Simulation summary

1. MgPd₂As (space group Cmcm, orthorhombic): mBEEF density of states within about 0.2 eV of the Fermi energy 0.350 states/eV per atom
2. Mg₄In₃Ga₂ (space group C2/m, monoclinic), neutral magnesium antisite on the indium site (next to 4 In and 8 Mg), supercell size: 36 atoms: HSEsol density of states within about 0.4 eV of the Fermi energy 0.331 states/eV per atom
3. SrCa₂Zn₂ (space group I4/mmm, tetragonal): OFR2 (remark: doubtful: it includes the strain energy of another functional's geometry) formation energy -0.09 eV atom⁻¹
4. Hf₂VS₃Se₃ (space group Cm, monoclinic): HSE12s largest local magnetic moment (spin contribution) 1.845 μ_B